First-principles data

DFT-r2SCAN run on Mg2ZrSnO6 (R3) finished: elastic constant (C11) = 307 GPa, elastic constant (C12) = 124 GPa, elastic constant (C13) = 102 GPa, elastic constant (C33) = 269 GPa, elastic constant (C44) = 99.2 GPa, elastic constant (C14) = 3.7 GPa